Relaxed structures from a DFT study of Ir(EtCp)(CO)2 adsorbed on Ir(111) precovered with 5.6 CO per nm²

They can include metastable forms and reference structures, such as a clean host or a free molecule. Learned potentials proposed many of the starting structures, and made any amorphous part.

A slab (C18H9Ir151O11), relaxed in rev-vdW-DF2 with the first 100 atoms held:
189
Lattice="13.643 0 0 -6.8215 11.8152 0 0 0 32.5" pbc="T T F"
Ir 1.364 0.788 6
Ir 4.093 0.788 6
Ir 6.821 0.788 6
Ir 9.55 0.788 6
Ir 12.279 0.788 6
Ir 0 3.151 6
Ir 2.729 3.151 6
Ir 5.457 3.151 6
Ir 8.186 3.151 6
Ir 10.914 3.151 6
Ir -1.364 5.514 6
Ir 1.364 5.514 6
Ir 4.093 5.514 6
Ir 6.822 5.514 6
Ir 9.55 5.514 6
Ir -2.729 7.877 6
Ir 0 7.877 6
Ir 2.729 7.877 6
Ir 5.457 7.877 6
Ir 8.186 7.877 6
Ir -4.093 10.24 6
Ir -1.364 10.24 6
Ir 1.364 10.24 6
Ir 4.093 10.24 6
Ir 6.822 10.24 6
Ir 0 0 8.228
Ir 2.729 0 8.228
Ir 5.457 0 8.228
Ir 8.186 0 8.228
Ir 10.914 0 8.228
Ir -1.364 2.363 8.228
Ir 1.364 2.363 8.228
Ir 4.093 2.363 8.228
Ir 6.822 2.363 8.228
Ir 9.55 2.363 8.228
Ir -2.729 4.726 8.228
Ir 0 4.726 8.228
Ir 2.729 4.726 8.228
Ir 5.457 4.726 8.228
Ir 8.186 4.726 8.228
Ir -4.093 7.089 8.228
Ir -1.364 7.089 8.228
Ir 1.364 7.089 8.228
Ir 4.093 7.089 8.228
Ir 6.821 7.089 8.228
Ir -5.457 9.452 8.228
Ir -2.729 9.452 8.228
Ir 0 9.452 8.228
Ir 2.729 9.452 8.228
Ir 5.457 9.452 8.228
Ir 0 1.575 10.456
Ir 2.729 1.575 10.456
Ir 5.457 1.575 10.456
Ir 8.186 1.575 10.456
Ir 10.914 1.575 10.456
Ir -1.364 3.938 10.456
Ir 1.364 3.938 10.456
Ir 4.093 3.938 10.456
Ir 6.822 3.938 10.456
Ir 9.55 3.938 10.456
Ir -2.729 6.301 10.456
Ir 0 6.301 10.456
Ir 2.729 6.301 10.456
Ir 5.457 6.301 10.456
Ir 8.186 6.301 10.456
Ir -4.093 8.665 10.456
Ir -1.364 8.665 10.456
Ir 1.364 8.665 10.456
Ir 4.093 8.665 10.456
Ir 6.821 8.665 10.456
Ir -5.457 11.027 10.456
Ir -2.729 11.027 10.456
Ir 0 11.027 10.456
Ir 2.729 11.027 10.456
Ir 5.457 11.027 10.456
Ir 1.364 0.788 12.684
Ir 4.093 0.788 12.684
Ir 6.821 0.788 12.684
Ir 9.55 0.788 12.684
Ir 12.279 0.788 12.684
Ir 0 3.151 12.684
Ir 2.729 3.151 12.684
Ir 5.457 3.151 12.684
Ir 8.186 3.151 12.684
Ir 10.914 3.151 12.684
Ir -1.364 5.514 12.684
Ir 1.364 5.514 12.684
Ir 4.093 5.514 12.684
Ir 6.822 5.514 12.684
Ir 9.55 5.514 12.684
Ir -2.729 7.877 12.684
Ir 0 7.877 12.684
Ir 2.729 7.877 12.684
Ir 5.457 7.877 12.684
Ir 8.186 7.877 12.684
Ir -4.093 10.24 12.684
Ir -1.364 10.24 12.684
Ir 1.364 10.24 12.684
Ir 4.093 10.24 12.684
Ir 6.822 10.24 12.684
Ir 2.721 0.009 14.892
Ir 10.926 0.007 14.949
Ir 13.629 0.005 14.915
Ir 12.283 2.344 14.913
Ir 4.083 2.363 14.893
Ir 6.827 2.376 14.906
Ir 9.55 2.358 14.909
Ir 0.009 4.708 14.894
Ir 2.728 4.714 14.893
Ir 5.471 4.732 14.926
Ir 8.179 4.733 14.881
Ir 10.916 4.713 14.902
Ir -4.078 7.098 14.913
Ir -1.374 7.091 14.893
Ir 1.361 7.095 14.882
Ir 4.092 7.094 14.889
Ir 6.795 7.08 14.876
Ir -5.442 9.448 14.91
Ir -2.723 9.439 14.898
Ir 2.71 9.463 14.911
Ir 5.447 9.465 14.891
Ir -1.358 11.814 14.895
Ir 1.363 11.802 14.919
Ir 1.377 2.365 14.953
Ir 0.011 9.455 14.965
Ir 5.471 1.607 17.045
Ir -1.368 3.964 17.047
Ir -0.008 6.282 17.025
Ir 2.73 6.302 17.03
Ir 8.166 6.349 17.045
Ir 6.823 8.648 17.029
Ir 4.085 8.652 17.037
Ir -5.441 11.01 17.048
Ir -2.753 11.022 17.026
Ir 8.161 1.589 17.05
Ir 4.112 3.94 17.056
Ir 9.568 3.942 17.062
Ir -2.713 6.281 17.141
Ir -1.422 8.613 17.132
Ir 0.015 1.573 17.259
Ir 2.785 1.559 17.295
Ir 10.89 1.618 17.27
Ir 6.843 3.931 17.318
Ir 1.381 3.99 17.298
Ir 5.425 6.329 17.295
Ir 1.347 8.606 17.291
Ir -4.149 8.67 17.314
Ir 2.703 11.019 17.25
Ir 5.476 10.975 17.285
Ir -0.058 11.05 17.288
C 3.127 1.438 19.108
C 0.131 1.571 19.103
C 10.839 1.773 19.107
C 1.445 4.296 19.119
C 5.2 6.53 19.113
C 1.381 8.264 19.102
C 5.536 10.734 19.11
C 2.593 10.998 19.095
C -0.392 11.137 19.1
Ir 8.602 5.019 19.23
C -2.493 6.718 19.227
C -2.004 8.153 19.175
C 6.778 3.993 19.306
C -3.238 8.962 19.292
C -4.393 8.133 19.508
H 7.11 8.323 19.611
H -3.21 10.007 19.616
H -1.798 5.997 19.677
C -3.889 6.739 19.833
H -1.168 8.422 19.834
H -5.63 9.783 20.021
C 8.007 8.688 20.149
O 3.349 1.345 20.24
O 6.085 3.686 20.212
O 1.365 8.033 20.238
O 2.51 10.984 20.249
O -0.641 11.156 20.232
O 0.222 1.564 20.256
O 10.83 1.843 20.261
O 1.488 4.502 20.257
O 5.043 6.685 20.251
O 5.547 10.586 20.26
C 9.138 4.231 20.842
H -3.816 6.673 20.935
C 7.869 8.333 21.633
H 7.734 7.251 21.78
O 9.469 3.83 21.874
H 6.989 8.839 22.051
H -4.889 8.655 22.204

A slab (C18H9Ir151O11), relaxed in rev-vdW-DF2 with the first 100 atoms held:
189
Lattice="13.643 0 0 -6.8215 11.8152 0 0 0 32.5" pbc="T T F"
Ir 1.364 0.788 6
Ir 4.093 0.788 6
Ir 6.821 0.788 6
Ir 9.55 0.788 6
Ir 12.279 0.788 6
Ir 0 3.151 6
Ir 2.729 3.151 6
Ir 5.457 3.151 6
Ir 8.186 3.151 6
Ir 10.914 3.151 6
Ir -1.364 5.514 6
Ir 1.364 5.514 6
Ir 4.093 5.514 6
Ir 6.822 5.514 6
Ir 9.55 5.514 6
Ir -2.729 7.877 6
Ir 0 7.877 6
Ir 2.729 7.877 6
Ir 5.457 7.877 6
Ir 8.186 7.877 6
Ir -4.093 10.24 6
Ir -1.364 10.24 6
Ir 1.364 10.24 6
Ir 4.093 10.24 6
Ir 6.822 10.24 6
Ir 0 0 8.228
Ir 2.729 0 8.228
Ir 5.457 0 8.228
Ir 8.186 0 8.228
Ir 10.914 0 8.228
Ir -1.364 2.363 8.228
Ir 1.364 2.363 8.228
Ir 4.093 2.363 8.228
Ir 6.822 2.363 8.228
Ir 9.55 2.363 8.228
Ir -2.729 4.726 8.228
Ir 0 4.726 8.228
Ir 2.729 4.726 8.228
Ir 5.457 4.726 8.228
Ir 8.186 4.726 8.228
Ir -4.093 7.089 8.228
Ir -1.364 7.089 8.228
Ir 1.364 7.089 8.228
Ir 4.093 7.089 8.228
Ir 6.821 7.089 8.228
Ir -5.457 9.452 8.228
Ir -2.729 9.452 8.228
Ir 0 9.452 8.228
Ir 2.729 9.452 8.228
Ir 5.457 9.452 8.228
Ir 0 1.575 10.456
Ir 2.729 1.575 10.456
Ir 5.457 1.575 10.456
Ir 8.186 1.575 10.456
Ir 10.914 1.575 10.456
Ir -1.364 3.938 10.456
Ir 1.364 3.938 10.456
Ir 4.093 3.938 10.456
Ir 6.822 3.938 10.456
Ir 9.55 3.938 10.456
Ir -2.729 6.301 10.456
Ir 0 6.301 10.456
Ir 2.729 6.301 10.456
Ir 5.457 6.301 10.456
Ir 8.186 6.301 10.456
Ir -4.093 8.665 10.456
Ir -1.364 8.665 10.456
Ir 1.364 8.665 10.456
Ir 4.093 8.665 10.456
Ir 6.821 8.665 10.456
Ir -5.457 11.027 10.456
Ir -2.729 11.027 10.456
Ir 0 11.027 10.456
Ir 2.729 11.027 10.456
Ir 5.457 11.027 10.456
Ir 1.364 0.788 12.684
Ir 4.093 0.788 12.684
Ir 6.821 0.788 12.684
Ir 9.55 0.788 12.684
Ir 12.279 0.788 12.684
Ir 0 3.151 12.684
Ir 2.729 3.151 12.684
Ir 5.457 3.151 12.684
Ir 8.186 3.151 12.684
Ir 10.914 3.151 12.684
Ir -1.364 5.514 12.684
Ir 1.364 5.514 12.684
Ir 4.093 5.514 12.684
Ir 6.822 5.514 12.684
Ir 9.55 5.514 12.684
Ir -2.729 7.877 12.684
Ir 0 7.877 12.684
Ir 2.729 7.877 12.684
Ir 5.457 7.877 12.684
Ir 8.186 7.877 12.684
Ir -4.093 10.24 12.684
Ir -1.364 10.24 12.684
Ir 1.364 10.24 12.684
Ir 4.093 10.24 12.684
Ir 6.822 10.24 12.684
Ir 0.01 0.002 14.894
Ir 5.468 0.007 14.918
Ir 8.171 0 14.891
Ir 10.911 0.002 14.897
Ir -1.356 2.354 14.921
Ir 1.354 2.368 14.911
Ir 4.097 2.375 14.914
Ir 6.779 2.363 14.893
Ir 9.553 2.361 14.892
Ir -2.722 4.726 14.888
Ir -0.007 4.728 14.927
Ir 2.724 4.747 14.93
Ir 5.438 4.728 14.926
Ir 8.173 4.735 14.894
Ir -1.365 7.082 14.898
Ir 1.355 7.079 14.905
Ir 4.105 7.073 14.915
Ir 9.543 7.096 14.908
Ir -5.446 9.435 14.917
Ir 2.728 9.43 14.864
Ir 5.469 9.442 14.895
Ir -2.73 9.458 14.909
Ir -0.001 9.464 14.891
Ir -4.08 11.812 14.896
Ir 6.841 7.098 14.96
Ir 2.708 1.569 17.034
Ir 8.183 1.636 17.043
Ir 6.838 3.913 17.049
Ir 9.539 3.914 17.042
Ir -2.729 6.291 17.036
Ir -1.342 8.674 17.038
Ir 1.372 8.699 17.035
Ir 4.077 8.707 17.041
Ir -5.434 11.041 17.047
Ir 10.87 1.537 17.084
Ir 1.353 3.925 17.067
Ir -2.682 11.027 17.131
Ir 2.76 10.983 17.069
Ir 5.433 11.038 17.05
Ir 0.019 1.539 17.308
Ir 5.488 1.584 17.287
Ir -1.405 3.921 17.278
Ir 4.061 3.928 17.278
Ir -0.042 6.313 17.291
Ir 2.704 6.348 17.267
Ir 5.461 6.31 17.257
Ir 8.217 6.252 17.288
Ir -4.057 8.676 17.281
Ir 6.805 8.724 17.289
Ir 0.02 10.99 17.283
C 0.16 1.319 19.133
C -1.601 3.785 19.109
C 3.812 3.897 19.1
C 8.485 5.946 19.093
C 5.562 6.298 19.102
C -0.239 6.398 19.12
C 2.646 6.693 19.084
C -3.901 8.65 19.11
C 6.702 9.068 19.104
Ir 8.834 0.451 19.217
C 4.614 0.983 19.234
C -2.148 11.324 19.177
C -0.68 10.967 19.346
H 3.681 1.481 19.511
C 5.922 1.528 19.452
H -1.075 8.887 19.572
H -2.861 10.796 19.823
C 6.808 0.393 19.896
H 6.086 2.53 19.853
H 0.606 9.304 19.879
C -0.427 9.648 20.055
O 3.638 3.875 20.247
O 8.659 5.752 20.221
O 2.608 6.939 20.214
O 6.641 9.297 20.237
O 0.262 1.162 20.276
O -1.711 3.688 20.256
O 5.633 6.285 20.256
O -0.39 6.441 20.267
O -3.793 8.638 20.265
C 9.089 1.911 20.361
C 2.717 10.93 20.372
H 6.858 0.391 21
O 3.193 10.122 21.044
O 9.246 2.802 21.077
C -0.719 9.675 21.558
H -1.731 10.053 21.771
H -0.646 8.659 21.971
H 0.006 10.303 22.097

A slab (C18H9Ir151O11), relaxed in rev-vdW-DF2 with the first 100 atoms held:
189
Lattice="13.643 0 0 -6.8215 11.8152 0 0 0 32.5" pbc="T T F"
Ir 1.364 0.788 6
Ir 4.093 0.788 6
Ir 6.821 0.788 6
Ir 9.55 0.788 6
Ir 12.279 0.788 6
Ir 0 3.151 6
Ir 2.729 3.151 6
Ir 5.457 3.151 6
Ir 8.186 3.151 6
Ir 10.914 3.151 6
Ir -1.364 5.514 6
Ir 1.364 5.514 6
Ir 4.093 5.514 6
Ir 6.822 5.514 6
Ir 9.55 5.514 6
Ir -2.729 7.877 6
Ir 0 7.877 6
Ir 2.729 7.877 6
Ir 5.457 7.877 6
Ir 8.186 7.877 6
Ir -4.093 10.24 6
Ir -1.364 10.24 6
Ir 1.364 10.24 6
Ir 4.093 10.24 6
Ir 6.822 10.24 6
Ir 0 0 8.228
Ir 2.729 0 8.228
Ir 5.457 0 8.228
Ir 8.186 0 8.228
Ir 10.914 0 8.228
Ir -1.364 2.363 8.228
Ir 1.364 2.363 8.228
Ir 4.093 2.363 8.228
Ir 6.822 2.363 8.228
Ir 9.55 2.363 8.228
Ir -2.729 4.726 8.228
Ir 0 4.726 8.228
Ir 2.729 4.726 8.228
Ir 5.457 4.726 8.228
Ir 8.186 4.726 8.228
Ir -4.093 7.089 8.228
Ir -1.364 7.089 8.228
Ir 1.364 7.089 8.228
Ir 4.093 7.089 8.228
Ir 6.821 7.089 8.228
Ir -5.457 9.452 8.228
Ir -2.729 9.452 8.228
Ir 0 9.452 8.228
Ir 2.729 9.452 8.228
Ir 5.457 9.452 8.228
Ir 0 1.575 10.456
Ir 2.729 1.575 10.456
Ir 5.457 1.575 10.456
Ir 8.186 1.575 10.456
Ir 10.914 1.575 10.456
Ir -1.364 3.938 10.456
Ir 1.364 3.938 10.456
Ir 4.093 3.938 10.456
Ir 6.822 3.938 10.456
Ir 9.55 3.938 10.456
Ir -2.729 6.301 10.456
Ir 0 6.301 10.456
Ir 2.729 6.301 10.456
Ir 5.457 6.301 10.456
Ir 8.186 6.301 10.456
Ir -4.093 8.665 10.456
Ir -1.364 8.665 10.456
Ir 1.364 8.665 10.456
Ir 4.093 8.665 10.456
Ir 6.821 8.665 10.456
Ir -5.457 11.027 10.456
Ir -2.729 11.027 10.456
Ir 0 11.027 10.456
Ir 2.729 11.027 10.456
Ir 5.457 11.027 10.456
Ir 1.364 0.788 12.684
Ir 4.093 0.788 12.684
Ir 6.821 0.788 12.684
Ir 9.55 0.788 12.684
Ir 12.279 0.788 12.684
Ir 0 3.151 12.684
Ir 2.729 3.151 12.684
Ir 5.457 3.151 12.684
Ir 8.186 3.151 12.684
Ir 10.914 3.151 12.684
Ir -1.364 5.514 12.684
Ir 1.364 5.514 12.684
Ir 4.093 5.514 12.684
Ir 6.822 5.514 12.684
Ir 9.55 5.514 12.684
Ir -2.729 7.877 12.684
Ir 0 7.877 12.684
Ir 2.729 7.877 12.684
Ir 5.457 7.877 12.684
Ir 8.186 7.877 12.684
Ir -4.093 10.24 12.684
Ir -1.364 10.24 12.684
Ir 1.364 10.24 12.684
Ir 4.093 10.24 12.684
Ir 6.822 10.24 12.684
Ir 2.731 0.006 14.885
Ir 5.473 0.004 14.901
Ir 12.276 2.348 14.891
Ir 1.378 2.366 14.92
Ir 4.087 2.36 14.907
Ir 6.829 2.37 14.929
Ir 9.54 2.354 14.927
Ir 0.006 4.717 14.884
Ir 2.723 4.709 14.897
Ir 5.469 4.731 14.937
Ir 8.177 4.723 14.886
Ir 10.903 4.71 14.902
Ir -4.075 7.098 14.913
Ir -1.376 7.091 14.892
Ir 1.363 7.095 14.882
Ir 4.091 7.093 14.89
Ir 6.791 7.08 14.874
Ir -5.441 9.441 14.906
Ir -2.722 9.441 14.899
Ir 2.709 9.46 14.908
Ir 5.444 9.47 14.892
Ir 1.365 11.806 14.949
Ir 6.807 11.813 14.891
Ir 10.912 0.008 14.952
Ir 0.012 9.45 14.957
Ir -1.358 3.958 17.037
Ir -0.004 6.274 17.023
Ir 2.718 6.285 17.035
Ir 8.164 6.362 17.038
Ir 4.091 8.663 17.034
Ir 6.825 8.655 17.027
Ir -5.443 11.027 17.038
Ir -2.754 11.035 17.03
Ir 0.018 1.571 17.052
Ir 5.435 1.595 17.058
Ir 4.091 3.937 17.065
Ir 9.575 3.95 17.066
Ir -2.716 6.279 17.141
Ir -1.422 8.606 17.129
Ir 2.738 1.559 17.309
Ir 8.16 1.593 17.265
Ir 10.956 1.624 17.28
Ir 1.358 3.954 17.302
Ir 6.819 3.971 17.301
Ir 5.414 6.34 17.294
Ir 1.353 8.596 17.287
Ir -4.147 8.676 17.316
Ir -0.062 11.022 17.273
Ir 2.739 10.995 17.256
Ir 5.509 11.008 17.288
C 2.819 1.369 19.14
C 8.097 1.565 19.107
C 11.19 1.854 19.097
C 1.243 4.099 19.138
C 5.145 6.629 19.097
C 1.387 8.212 19.091
C 2.794 10.844 19.096
C -0.39 10.94 19.086
C 5.75 10.971 19.115
Ir 8.597 5.052 19.224
C -2.495 6.713 19.228
C -1.998 8.143 19.172
C 6.723 4.163 19.294
C -3.225 8.963 19.291
C -4.385 8.142 19.511
H 7.121 8.388 19.576
H -3.189 10.008 19.614
H -1.805 5.988 19.678
C -3.888 6.749 19.837
H -1.157 8.401 19.828
C 8.016 8.704 20.15
H -5.586 9.8 20.069
O 11.363 1.998 20.233
O 5.987 3.949 20.192
O 4.957 6.847 20.219
O 1.37 7.95 20.221
O 2.829 10.743 20.248
O -0.615 10.859 20.221
O 2.865 1.221 20.287
O 8.048 1.516 20.262
O 1.157 4.197 20.287
O 5.888 10.972 20.265
C 9.161 4.232 20.812
H -3.817 6.679 20.939
C 7.829 8.29 21.613
H 7.67 7.206 21.711
O 9.544 3.805 21.814
H 6.947 8.796 22.028
H -4.941 8.571 22.222

A slab (C18H9Ir151O11), relaxed in rev-vdW-DF2 with the first 100 atoms held:
189
Lattice="13.643 0 0 -6.8215 11.8152 0 0 0 32.5" pbc="T T F"
Ir 1.364 0.788 6
Ir 4.093 0.788 6
Ir 6.821 0.788 6
Ir 9.55 0.788 6
Ir 12.279 0.788 6
Ir 0 3.151 6
Ir 2.729 3.151 6
Ir 5.457 3.151 6
Ir 8.186 3.151 6
Ir 10.914 3.151 6
Ir -1.364 5.514 6
Ir 1.364 5.514 6
Ir 4.093 5.514 6
Ir 6.822 5.514 6
Ir 9.55 5.514 6
Ir -2.729 7.877 6
Ir 0 7.877 6
Ir 2.729 7.877 6
Ir 5.457 7.877 6
Ir 8.186 7.877 6
Ir -4.093 10.24 6
Ir -1.364 10.24 6
Ir 1.364 10.24 6
Ir 4.093 10.24 6
Ir 6.822 10.24 6
Ir 0 0 8.228
Ir 2.729 0 8.228
Ir 5.457 0 8.228
Ir 8.186 0 8.228
Ir 10.914 0 8.228
Ir -1.364 2.363 8.228
Ir 1.364 2.363 8.228
Ir 4.093 2.363 8.228
Ir 6.822 2.363 8.228
Ir 9.55 2.363 8.228
Ir -2.729 4.726 8.228
Ir 0 4.726 8.228
Ir 2.729 4.726 8.228
Ir 5.457 4.726 8.228
Ir 8.186 4.726 8.228
Ir -4.093 7.089 8.228
Ir -1.364 7.089 8.228
Ir 1.364 7.089 8.228
Ir 4.093 7.089 8.228
Ir 6.821 7.089 8.228
Ir -5.457 9.452 8.228
Ir -2.729 9.452 8.228
Ir 0 9.452 8.228
Ir 2.729 9.452 8.228
Ir 5.457 9.452 8.228
Ir 0 1.575 10.456
Ir 2.729 1.575 10.456
Ir 5.457 1.575 10.456
Ir 8.186 1.575 10.456
Ir 10.914 1.575 10.456
Ir -1.364 3.938 10.456
Ir 1.364 3.938 10.456
Ir 4.093 3.938 10.456
Ir 6.822 3.938 10.456
Ir 9.55 3.938 10.456
Ir -2.729 6.301 10.456
Ir 0 6.301 10.456
Ir 2.729 6.301 10.456
Ir 5.457 6.301 10.456
Ir 8.186 6.301 10.456
Ir -4.093 8.665 10.456
Ir -1.364 8.665 10.456
Ir 1.364 8.665 10.456
Ir 4.093 8.665 10.456
Ir 6.821 8.665 10.456
Ir -5.457 11.027 10.456
Ir -2.729 11.027 10.456
Ir 0 11.027 10.456
Ir 2.729 11.027 10.456
Ir 5.457 11.027 10.456
Ir 1.364 0.788 12.684
Ir 4.093 0.788 12.684
Ir 6.821 0.788 12.684
Ir 9.55 0.788 12.684
Ir 12.279 0.788 12.684
Ir 0 3.151 12.684
Ir 2.729 3.151 12.684
Ir 5.457 3.151 12.684
Ir 8.186 3.151 12.684
Ir 10.914 3.151 12.684
Ir -1.364 5.514 12.684
Ir 1.364 5.514 12.684
Ir 4.093 5.514 12.684
Ir 6.822 5.514 12.684
Ir 9.55 5.514 12.684
Ir -2.729 7.877 12.684
Ir 0 7.877 12.684
Ir 2.729 7.877 12.684
Ir 5.457 7.877 12.684
Ir 8.186 7.877 12.684
Ir -4.093 10.24 12.684
Ir -1.364 10.24 12.684
Ir 1.364 10.24 12.684
Ir 4.093 10.24 12.684
Ir 6.822 10.24 12.684
Ir 2.724 0.018 14.895
Ir 5.467 0.002 14.897
Ir 1.369 2.347 14.918
Ir -1.355 2.361 14.91
Ir 4.097 2.365 14.9
Ir 6.846 2.37 14.935
Ir 9.548 2.373 14.907
Ir -2.718 4.717 14.928
Ir -0.008 4.715 14.901
Ir 2.73 4.724 14.898
Ir 5.47 4.739 14.931
Ir 8.184 4.729 14.888
Ir -4.075 7.097 14.918
Ir -1.369 7.085 14.897
Ir 1.366 7.093 14.913
Ir 4.072 7.076 14.912
Ir 6.799 7.081 14.866
Ir -5.442 9.45 14.907
Ir -2.723 9.44 14.897
Ir -0.003 9.449 14.945
Ir 2.707 9.443 14.893
Ir 5.445 9.456 14.891
Ir 1.349 11.811 14.91
Ir 4.102 11.813 14.901
Ir 6.805 11.809 14.907
Ir 10.91 1.566 17.044
Ir 1.374 3.927 17.048
Ir -0.009 6.287 17.045
Ir 8.16 6.372 17.035
Ir 4.074 8.678 17.042
Ir 6.823 8.665 17.026
Ir -5.454 11.014 17.043
Ir -2.754 11.039 17.031
Ir 2.738 11.019 17.041
Ir 5.457 1.602 17.052
Ir 4.109 3.924 17.053
Ir 9.575 3.917 17.067
Ir -1.418 8.621 17.124
Ir -2.724 6.308 17.16
Ir 0.011 1.544 17.276
Ir 2.77 1.575 17.307
Ir 8.213 1.573 17.294
Ir -1.363 3.944 17.286
Ir 6.851 3.957 17.312
Ir 2.696 6.255 17.285
Ir 5.448 6.338 17.275
Ir -4.153 8.695 17.303
Ir 1.365 8.668 17.269
Ir -0.047 11.043 17.268
Ir 5.418 10.992 17.311
C 0.098 1.37 19.11
C 8.472 1.412 19.111
C 3.078 1.569 19.127
C -1.288 3.913 19.122
C 2.482 5.915 19.091
C 5.37 6.609 19.097
C 1.474 8.736 19.109
C 5.215 10.743 19.126
C -0.408 11.098 19.076
Ir 8.65 5.082 19.213
C -2.507 6.821 19.249
C -2.016 8.247 19.167
C 6.821 4.077 19.308
C -3.25 9.058 19.27
C -4.41 8.234 19.494
H 7.092 8.45 19.594
H -3.226 10.109 19.577
H -1.81 6.139 19.739
C -3.905 6.843 19.839
H -1.178 8.518 19.825
H -5.638 9.909 19.965
C 7.992 8.817 20.122
O 8.641 1.278 20.249
O 6.135 3.782 20.224
O 2.326 5.684 20.215
O 5.296 6.802 20.237
O -0.673 11.117 20.205
O 0.173 1.224 20.255
O 3.291 1.55 20.265
O -1.231 3.897 20.28
O 1.527 8.785 20.264
O 5.07 10.559 20.261
C 9.269 4.238 20.769
H -3.86 6.764 20.941
C 7.853 8.501 21.615
O 9.682 3.764 21.738
H 7.714 7.424 21.79
H 6.974 9.02 22.021
H -4.904 8.836 22.176

A slab (C18H9Ir151O11), relaxed in rev-vdW-DF2 with the first 100 atoms held:
189
Lattice="13.643 0 0 -6.8215 11.8152 0 0 0 32.5" pbc="T T F"
Ir 1.364 0.788 6
Ir 4.093 0.788 6
Ir 6.821 0.788 6
Ir 9.55 0.788 6
Ir 12.279 0.788 6
Ir 0 3.151 6
Ir 2.729 3.151 6
Ir 5.457 3.151 6
Ir 8.186 3.151 6
Ir 10.914 3.151 6
Ir -1.364 5.514 6
Ir 1.364 5.514 6
Ir 4.093 5.514 6
Ir 6.822 5.514 6
Ir 9.55 5.514 6
Ir -2.729 7.877 6
Ir 0 7.877 6
Ir 2.729 7.877 6
Ir 5.457 7.877 6
Ir 8.186 7.877 6
Ir -4.093 10.24 6
Ir -1.364 10.24 6
Ir 1.364 10.24 6
Ir 4.093 10.24 6
Ir 6.822 10.24 6
Ir 0 0 8.228
Ir 2.729 0 8.228
Ir 5.457 0 8.228
Ir 8.186 0 8.228
Ir 10.914 0 8.228
Ir -1.364 2.363 8.228
Ir 1.364 2.363 8.228
Ir 4.093 2.363 8.228
Ir 6.822 2.363 8.228
Ir 9.55 2.363 8.228
Ir -2.729 4.726 8.228
Ir 0 4.726 8.228
Ir 2.729 4.726 8.228
Ir 5.457 4.726 8.228
Ir 8.186 4.726 8.228
Ir -4.093 7.089 8.228
Ir -1.364 7.089 8.228
Ir 1.364 7.089 8.228
Ir 4.093 7.089 8.228
Ir 6.821 7.089 8.228
Ir -5.457 9.452 8.228
Ir -2.729 9.452 8.228
Ir 0 9.452 8.228
Ir 2.729 9.452 8.228
Ir 5.457 9.452 8.228
Ir 0 1.575 10.456
Ir 2.729 1.575 10.456
Ir 5.457 1.575 10.456
Ir 8.186 1.575 10.456
Ir 10.914 1.575 10.456
Ir -1.364 3.938 10.456
Ir 1.364 3.938 10.456
Ir 4.093 3.938 10.456
Ir 6.822 3.938 10.456
Ir 9.55 3.938 10.456
Ir -2.729 6.301 10.456
Ir 0 6.301 10.456
Ir 2.729 6.301 10.456
Ir 5.457 6.301 10.456
Ir 8.186 6.301 10.456
Ir -4.093 8.665 10.456
Ir -1.364 8.665 10.456
Ir 1.364 8.665 10.456
Ir 4.093 8.665 10.456
Ir 6.821 8.665 10.456
Ir -5.457 11.027 10.456
Ir -2.729 11.027 10.456
Ir 0 11.027 10.456
Ir 2.729 11.027 10.456
Ir 5.457 11.027 10.456
Ir 1.364 0.788 12.684
Ir 4.093 0.788 12.684
Ir 6.821 0.788 12.684
Ir 9.55 0.788 12.684
Ir 12.279 0.788 12.684
Ir 0 3.151 12.684
Ir 2.729 3.151 12.684
Ir 5.457 3.151 12.684
Ir 8.186 3.151 12.684
Ir 10.914 3.151 12.684
Ir -1.364 5.514 12.684
Ir 1.364 5.514 12.684
Ir 4.093 5.514 12.684
Ir 6.822 5.514 12.684
Ir 9.55 5.514 12.684
Ir -2.729 7.877 12.684
Ir 0 7.877 12.684
Ir 2.729 7.877 12.684
Ir 5.457 7.877 12.684
Ir 8.186 7.877 12.684
Ir -4.093 10.24 12.684
Ir -1.364 10.24 12.684
Ir 1.364 10.24 12.684
Ir 4.093 10.24 12.684
Ir 6.822 10.24 12.684
Ir 2.729 0.01 14.886
Ir 5.462 0.003 14.89
Ir 13.637 0.001 14.891
Ir 9.555 2.345 14.88
Ir -1.355 2.366 14.896
Ir 1.385 2.381 14.931
Ir 4.074 2.369 14.917
Ir 6.818 2.368 14.888
Ir -0.004 4.718 14.906
Ir 2.741 4.71 14.923
Ir 8.186 4.739 14.897
Ir 10.905 4.726 14.883
Ir 5.456 4.752 14.918
Ir -4.081 7.098 14.943
Ir -1.373 7.087 14.902
Ir 1.375 7.091 14.889
Ir 4.102 7.089 14.901
Ir 6.833 7.079 14.913
Ir -2.733 9.445 14.896
Ir 8.189 9.444 14.89
Ir 0.02 9.457 14.918
Ir 2.717 9.464 14.923
Ir 5.456 9.463 14.906
Ir 1.358 11.796 14.922
Ir 4.102 11.802 14.914
Ir 5.478 1.585 17.045
Ir 10.923 1.589 17.046
Ir 0.019 6.308 17.028
Ir 2.728 6.315 17.045
Ir -1.364 8.682 17.042
Ir 6.828 8.673 17.047
Ir -5.46 11.035 17.027
Ir -2.728 11.039 17.031
Ir -0.025 1.589 17.057
Ir 8.186 1.618 17.056
Ir -1.407 3.933 17.104
Ir 6.836 3.919 17.058
Ir 9.523 3.902 17.074
Ir 4.102 8.667 17.053
Ir -2.661 6.339 17.246
Ir 8.208 6.272 17.204
Ir 2.716 1.536 17.297
Ir 4.118 3.938 17.283
Ir 1.328 3.963 17.294
Ir 5.47 6.345 17.298
Ir 1.364 8.628 17.297
Ir -4.104 8.713 17.293
Ir 2.735 11.049 17.272
Ir 5.492 11.033 17.31
Ir -0.042 11.059 17.294
C 2.658 1.252 19.118
C 4.319 3.848 19.112
C 1.238 4.149 19.118
C 5.306 6.667 19.111
C 1.368 8.352 19.122
C -4.211 9.006 19.115
C -0.347 11.082 19.114
C 2.746 11.133 19.107
C 5.767 11.063 19.132
C 8.631 5.892 19.171
C -2.289 6.584 19.166
Ir 10.433 4.747 19.37
H 7.451 2.464 19.833
O -1.79 7.328 19.945
H 10.063 1.832 20.037
H -1.021 2.695 20.062
O 8.034 6.285 20.125
O 5.152 6.889 20.236
O -4.294 9.212 20.25
O 2.607 1.069 20.261
O 4.447 3.788 20.262
O 1.191 4.272 20.272
O 1.374 8.166 20.264
O -0.552 11.09 20.254
O 5.954 11.106 20.275
O 2.747 11.193 20.267
C 10.414 2.757 20.483
C 11.771 3.218 20.489
C 7.462 2.337 20.93
H 7.951 1.38 21.16
C 9.594 3.692 21.205
C -1.854 4.481 21.163
H 6.42 2.269 21.267
H -0.981 5.113 21.304
H 7.619 4.449 21.455
C 8.166 3.507 21.61
C 10.458 4.782 21.596
H 10.147 5.67 22.143
H 8.176 3.35 22.704
